ωB97X gives PbSeS in Ima2 (remark: doubtful: the cell and its end members may not have kept one structure) a mixing energy relative to PbSe2 and PbS2 in the I4/mcm structure of 15.02 meV atom⁻¹.
BEEF-vdW gives ordered PbSe0.5S1.5 in Fmm2 (remark: doubtful: the cell and its end members may not have kept one structure) a mixing energy relative to PbSe2 and PbS2 in the I4/mcm structure of 11.59 meV atom⁻¹.